Task: estimate the r2SCAN+D3(BJ) result for the (010) surface of Pd5CuGa6 (space group Cmmm) (19.5 Å film).
Answer: work function 4.74 eV

Task: estimate the DFT (PBEsol) result for a (100) slab of NiRh3 (space group I4/mmm, No. 139) (7.4 Å thick film).
Answer: work function 5.21 eV

Task: estimate the DFT (PBEsol) result for a (100) slab of Sn2In4Au3 (space group I-4m2, No. 119) (4.6 Å thick film).
Answer: work function 4.19 eV

Task: estimate the r2SCAN+D3(BJ)-ATM+SOC result for the (11-20) surface of TaVB4 (space group P6/mmm) (4.6 Å film).
Answer: work function 5.29 eV

Q: What does HSE03 give for a (010) slab of Ag5Te2Se (space group C2/c, No. 15) (13.4 Å thick film)?
A: The work function is 5.45 eV.

Q: What does hybrid DFT (HSE06) give for a (110) slab of Cu3NiSc4 (space group P4/mmm, No. 123) (9.0 Å thick film)?
A: The work function is 3.45 eV.

Q: What does HISS give for a (110) slab of MoV3 (space group Fm-3m, No. 225) (8.5 Å thick film)?
A: The work function is 4.85 eV.

Task: estimate the WC result for a (110) slab of SnInAg (space group F-43m, No. 216) (4.7 Å thick film).
Answer: work function 4.14 eV

Q: What does DFT-LDA give for a (0001) film of Co2Si3 (about 9 Å thick, with Ge for the outermost Si)?
A: The work function is 4.95 eV.

Task: estimate the HSE12s+SOC result for a (010) slab of InTeS (space group Cmcm, No. 63) (13.8 Å thick film).
Answer: work function 6.18 eV

Q: What does HSE12s give for a (110) slab of Sr6GeN2 (space group C2/m, No. 12) (9.5 Å thick film)?
A: The work function is 2.43 eV.

Q: What does DFT (r2SCAN) give for a (010) film of VMo2 (about 11 Å thick ({110} on the underlying cubic axes))?
A: The work function is 4.63 eV.